First-principles data

PET-OMAD-S (machine-learned potential) gives tetragonal ordered Ga₀.₈Al₀.₂Sb (space group I-4m2) a bulk modulus B_0 of 48 GPa.

MACE-MPA-0 (machine-learned potential) gives orthorhombic AuIn₃Ag₁₂ (space group Fmm2) a bulk modulus B_0 of 73 GPa.